Simulation summary

formula, symmetry, theory, formation energy [eV/atom]
Sc₂ON, "I4₁/amd, no. 141", r2SCAN, -2.76